* Ga1 Rh1 Ti1 V1 (F$\bar{4}$3m, no. 216): DFT (PBEsol) K$_{0}$ 181 GPa
* Hf6 N5 (C2/m, no. 12): DFT (PBEsol) K$_{0}$ 249 GPa
* ordered In$_{0.6}$Ga$_{0.4}$N (R3m, no. 160): GFN1-xTB (tight binding) K$_{0}$ 84 GPa
* PbAl2O4 (Ama2): SevenNet-l3i5 (machine-learned potential) K$_{0}$ 65 GPa
* Ba3FeTaNbO9 (P3m1): SevenNet-l3i5 (machine-learned potential) K$_{0}$ 128 GPa
* Al1 In4 P3 Sb2 (I$\bar{4}$m2, no. 119): DFT (PBEsol) K$_{0}$ 58 GPa
* Fe1 Rh3 Sc4 (I4/mmm, no. 139): DFT (r2SCAN) K$_{0}$ 144 GPa
* Ti6CSb2 (Fm-3m): PET-OMat-S (machine-learned potential) K$_{0}$ 128 GPa
* Br2 Cl4 Cs2 Te1 (I4/mmm, no. 139): PET-OMat-S (machine-learned potential) K$_{0}$ 8 GPa
* Ca2Pd2Bi (C2/c): MACE-MPA-0 (machine-learned potential) K$_{0}$ 49 GPa
* Mo1 Rh4 (I4/mmm, no. 139): PET-OMat-S (machine-learned potential) K$_{0}$ 240 GPa
* Ca2 In1 Ir2 Sn3 (Cm, no. 8): PET-OMat-S (machine-learned potential) K$_{0}$ 72 GPa